Simulation summary

PBE0-D3(BJ)/SMD//B3LYP-D4 run on Si–N bond-breaking reaction of Si(NHSiH3)(NH2)2-NH2 (a cluster representing silicon nitride) with F⁻ and NH4⁺ in water, microsolvated by 3 additional H2O, c(preassociated etchant) = 1 mol/L, competing associative path, not the lowest path found (remark: this method missed its lab check; ωB97M-V's Si-N barriers are far below those from measured etch rates) finished: Gibbs energy barrier at 25 °C (largest rise from the reactants or any minimum reached first) = 44.4 kJ/mol
r2SCAN on r2SCAN+rVV10 geometries run on unpassivated germanium (100) in the p(2×2) tilted-dimer structure, N atom (in C6H18N3Sn; bonded to 2 C and Sn, and to Ge of the surface; one of 2 alike) of reacted Sn(NMe2)4 (split into C6H18N3Sn (on Ge) and C2H6N (on Ge)), adsorbate coverage of 0.78 per nm² (remark: other products may be lower) finished: Bader charge of N (ground state) = -1.26 e, Bader charge of N (with the core hole, counting its charge) = -1.21 e, adsorbate's gain of Bader electrons with the core hole (which overstates the charge transfer) = 0.32, range of the initial-state N 1s shifts over the like atoms (highest less lowest) = 0.16 eV
HSE06 on r2SCAN geometries run on Sb-doped GaN (P63mc, 2.78% of N sites substituted, 1.2×10²¹ cm⁻³), periodic dopants in the neutral charge state, lattice vectors of the r2SCAN-relaxed undoped host, spin-orbit effects omitted (remark: not checked against measurements) finished: theoretical mean energy of the third-lowest impurity band in the gap (above the valence band edge) = 1.29 eV, theoretical bottom of the third-lowest impurity band in the gap (above the valence band edge) = 1.14 eV, theoretical top of the third-lowest impurity band in the gap (above the valence band edge) = 1.44 eV, filling of the third-lowest impurity band in the gap = 100 %, share on Sb of the third-lowest impurity band in the gap = 39 %, share on Sb's neighbors of the third-lowest impurity band in the gap = 17 %
ωB97M-V/SMD//B3LYP-D4 run on the aqueous cleavage of the Si-O bond of SiF3-OH by H3PO4 with H3O⁺, 3 further explicit waters, etchant at 1 mol/L, its parts already together, associative path (remark: this method missed its lab check) finished: electronic energy of the product complex relative to the separated reactants = -26.4 kJ/mol